HSE06 on r²SCAN geometries run on InGaZnO4 (amorphous, quench rate = 3 K/ps), O atom (bonded to 1 In, 1 Ga and 2 Zn at 1.94 to 2.15 Å), sample 3, generated by quenching, no defect introduced (remark: such values missed their lab check; a learned potential made the glass) finished: ¹⁷O NMR quadrupolar coupling parameter C_Q = 2.93 MHz